Simulation summary

Q: What does DFT-r2SCAN give for GeNi2SiZn (space group No. 156)?
A: The volume is 13.1 Å³ per atom.